Crystal & Space group & Case & Theory & Frequency of the lowest Γ-point optical mode (negative values denote imaginary frequencies) [cm-1] \\
\hline
Pt2P3N & P21 & -4.5% uniaxial strain along [010] & PBEsol & 114.6 \\